Computed values

When rhombohedral CoIrGe2Si2 (R-3m) is calculated with rev-vdW-DF2, the N(E) within ~0.2 eV of E_F is 0.394 states/eV per atom.
When tetragonal AgAuIn4 (P4/mmm) (constrained to the NiAuIn4 lattice) is calculated with OFR2, the N(E) within ~0.2 eV of E_F is 0.317 states/eV per atom.
We ran DFT-r2SCAN on tetragonal PtRhAl2 (I-4m2) (constrained to the PtNiAl2 lattice) and found that its N(E) within ~0.2 eV of E_F is 0.395 states/eV per atom, its avg. Fermi velocity v_F is 6.225 10⁵ m/s, its unscreened plasma energy averaged over polarisation directions is 6.009 eV, its unscreened plasma energy in the basal plane is 6.243 eV, its free-carrier plasma energy in the c direction is 5.512 eV and its mean ρ_0 × λ over crystal directions is 9.702 10⁻¹⁶ Ω m².
We ran DFT-HSE06 on rhombohedral Zn5S3Se2 (R-3m) and found that its N(E) within ~0.2 eV of E_F is 0.051 states/eV per atom.
We ran DFT-PBEsol on tetragonal Fe2CoGe (P4/mmm) ((100) biaxial strain, ε = +0.5%) and found that its N(E) within ~0.2 eV of E_F is 0.866 states/eV per atom, its avg. Fermi velocity v_F is 1.886 10⁵ m/s, its spin polarization ratio near the Fermi energy is -58.88 %, its maximum site-projected spin moment is 2.276 Bohr magnetons, its E_strained − E_unstrained is 0.128 meV atom⁻¹ and its mean biaxial stress (tension positive) is 0.447 GPa.
When trigonal WTiSi3C5 (P3m1) (-0.8% strain applied along the [11-20] axis) is calculated with HISS (remark: doubtful: the cells may differ in a second way, such as a distortion that only some of them made, so their differences needn't come from the stated change), the N(E) within ~0.2 eV of E_F is 0.142 states/eV per atom, the E_strained − E_unstrained is -1.907 meV atom⁻¹ and the axial stress under uniaxial loading (tensile positive) is -1.219 GPa.
We ran optB88-vdW on orthorhombic ScHfIr2 (Cmmm) and found that its N(E) within ~0.2 eV of E_F is 0.533 states/eV per atom and its avg. Fermi velocity v_F is 5.118 10⁵ m/s.
We ran HSEsol+SOC on orthorhombic Si3C2Ge (Imm2) and found that its N(E) within ~0.2 eV of E_F is 0.112 states/eV per atom.
When fluorite-type CoSi2 ((110) biaxial strain, ε = +3%) is calculated with r²SCAN+rVV10, the N(E) within ~0.2 eV of E_F is 0.342 states/eV per atom, the avg. Fermi velocity v_F is 7.328 10⁵ m/s, the unscreened plasma energy averaged over polarisation directions is 6.328 eV, the mean ρ_0 × λ over crystal directions is 9.598 10⁻¹⁶ Ω m², the E_strained − E_unstrained is 20.51 meV atom⁻¹ and the mean biaxial stress (tension positive) is 7.803 GPa. In experiments on unstrained CoSi2 (Fm-3m), the plasma energy is 5.8 eV (optical).
We ran DFT-PBEsol on orthorhombic Ca2PdNiZn (Imm2) and found that its N(E) within ~0.2 eV of E_F is 0.465 states/eV per atom, its VRH shear modulus G is 30.47 GPa, its Hill-averaged Young's modulus is 79.71 GPa, its ν_VRH is 0.308, its polycrystalline longitudinal sound velocity is 4.566 km s⁻¹ and its v_t (polycrystal) is 2.405 km s⁻¹.
When orthorhombic TaMoW6 (Cmmm) is calculated with DFT-PBEsol, the N(E) within ~0.2 eV of E_F is 0.426 states/eV per atom, the VRH shear modulus G is 147.8 GPa, the Hill-averaged Young's modulus is 381.7 GPa, the ν_VRH is 0.291, the polycrystalline longitudinal sound velocity is 5.268 km s⁻¹ and the v_t (polycrystal) is 2.858 km s⁻¹.
We ran DFT-r2SCAN on cubic SrMg4Sc (F-43m) (ε = +2.4% along [110], all other strain components zero) and found that its N(E) within ~0.2 eV of E_F is 0.759 states/eV per atom, its E_strained − E_unstrained is 3.415 meV atom⁻¹ and its axial stress under uniaxial loading (tensile positive) is 1.562 GPa.
We ran AM05 on orthorhombic TiRuIrPt (Pmmm) and found that its N(E) within ~0.2 eV of E_F is 0.771 states/eV per atom and its avg. Fermi velocity v_F is 4.444 10⁵ m/s.
We ran AM05 on alpha-Ti ((10-10) biaxial strain, ε = +2.4%) and found that its N(E) within ~0.2 eV of E_F is 1.213 states/eV per atom, its avg. Fermi velocity v_F is 2.582 10⁵ m/s, its E_strained − E_unstrained is 10.77 meV atom⁻¹ and its mean biaxial stress (tension positive) is 4.424 GPa.
We ran DFT-HSE06 on cubic Zr3Ga (Pm-3m) and found that its N(E) within ~0.2 eV of E_F is 0.523 states/eV per atom and its avg. Fermi velocity v_F is 4.523 10⁵ m/s.
When tetragonal ZrPt8 (I4/mmm) is calculated with DFT-PBEsol, the N(E) within ~0.2 eV of E_F is 0.909 states/eV per atom.
We ran DFT-PBEsol on tetragonal CoNiZn2 (P4/mmm) and found that its N(E) within ~0.2 eV of E_F is 0.944 states/eV per atom, its avg. Fermi velocity v_F is 2.783 10⁵ m/s, its spin polarization ratio near the Fermi energy is -63.00 % and its maximum site-projected spin moment is 1.045 Bohr magnetons.
When trigonal Pt2Ga2Al (P-3m1) (constrained to the Ni2Ga2Al lattice) is calculated with GAM, the N(E) within ~0.2 eV of E_F is 0.156 states/eV per atom.
When FeNi2Ge (Fm-3m) is calculated with DFT-PBEsol, the N(E) within ~0.2 eV of E_F is 0.834 states/eV per atom, the avg. Fermi velocity v_F is 3.332 10⁵ m/s, the spin polarization ratio near the Fermi energy is -44.46 %, the C11 is 188.7 GPa, the C12 is 199.9 GPa and the C44 is 103.7 GPa.
We ran AM05 on Hg5S4Se (I4/mmm) and found that its N(E) within ~0.2 eV of E_F is 0.449 states/eV per atom.
When V3N (P6322) is calculated with DFT-HSE06, the N(E) within ~0.2 eV of E_F is 0.743 states/eV per atom.
When rhombohedral Co2NiGe2 (R3m) (4 GPa) is calculated with WC, the N(E) within ~0.2 eV of E_F is 0.487 states/eV per atom.
When rhombohedral Mo2CGe (R3m) is calculated with HSE12, the N(E) within ~0.2 eV of E_F is 0.416 states/eV per atom and the avg. Fermi velocity v_F is 5.974 10⁵ m/s.
When CaMgLa2 (Pmm2) is calculated with MS0, the N(E) within ~0.2 eV of E_F is 1.150 states/eV per atom and the avg. Fermi velocity v_F is 3.081 10⁵ m/s.